Calculated properties

Formula	Symmetry	Functional	Result
Ru<sub>2</sub>ZnP	#63	DFT-r2SCAN	states at the Fermi level per eV per atom of its element (Ru 4d) 0.75; states at the Fermi level per eV per atom of its element (Zn 3d) 0.016; states at the Fermi level per eV per atom of its element (P 3p) 0.092
EuRhIn	#62	DFT-r2SCAN	states at the Fermi level per eV per atom of its element (Eu 5d) 0.38; states at the Fermi level per eV per atom of its element (Eu 4f) 0.89; states at the Fermi level per eV per atom of its element (Rh 4d) 0.49; states at the Fermi level per eV per atom of its element (In 5s) 0.056; states at the Fermi level per eV per atom of its element (In 5p) 0.45
NiPt<sub>3</sub>B<sub>2</sub>	#6	DFT-r2SCAN	states at the Fermi level per eV per atom of its element (Ni 3d) 0.41; states at the Fermi level per eV per atom of its element (Pt 5d) 0.18; states at the Fermi level per eV per atom of its element (B 2p) 0.16
Ag<sub>5</sub>In<sub>4</sub>	#2	DFT-r2SCAN	states at the Fermi level per eV per atom of its element (Ag 4d) 0.055; states at the Fermi level per eV per atom of its element (In 5s) 0.13; states at the Fermi level per eV per atom of its element (In 5p) 0.38